Calculated properties

Calculations on rhombohedral Ni₃Co (#166) with PBEsol yield a longitudinal sound speed in the polycrystalline material of 6.458 km/s, a v_t (polycrystal) of 3.530 km/s and a Θ_D (elastic) of 537.4 K.